DFT results

Fe5AlSi4 [P4/mmm], interstitial Mg
functional: r²SCAN
remark: with one Si atom pushed out of its site
voltage for one added Mg atom: -3.66 V

Fe5Ge [#164], interstitial magnesium atom (Mg_{i})
functional: r²SCAN
voltage for one added Mg atom: -2.35 V
volume that one added Mg atom takes up: 27.6 Å³
change of the cell's net moment with one Mg atom added: -0.29 μB

PtSi64 [#166], interstitial magnesium atom (Mg_{i})
functional: r²SCAN
voltage for one added Mg atom: -0.78 V
volume that one added Mg atom takes up: 6.8 Å³
change of the cell's net moment with one Mg atom added: 0.00 μB

ThFeAsN [P4/nmm], interstitial Mg
functional: r²SCAN
remark: with one Fe atom pushed out of its site
voltage for one added Mg atom: -1.24 V
volume that one added Mg atom takes up: 26.7 Å³

Cd2ZnSe2S [Cmc21], interstitial Mg
functional: r²SCAN+rVV10
remark: with one Cd atom pushed out of its site
voltage for one added Mg atom: -0.54 V
volume that one added Mg atom takes up: 20.0 Å³

V3Ga2C [#213], interstitial magnesium atom (Mg_{i})
functional: r²SCAN
remark: with one V atom pushed out of its site
voltage for one added Mg atom: -3.37 V
volume that one added Mg atom takes up: 24.0 Å³

Ga4SnSb2Te [#121], interstitial magnesium atom (Mg_{i})
functional: r²SCAN+rVV10
remark: with one Ga atom pushed out of its site
voltage for one added Mg atom: -0.49 V
volume that one added Mg atom takes up: 25.7 Å³